Computed values

Compound; Symmetry; Functional; ΔEf [eV per atom]
Ga₂Cd₂HgAs₂Se₂S; #44; r2SCAN; -0.51
SnCa₄Te₅; #87; r²SCAN+rVV10; -1.58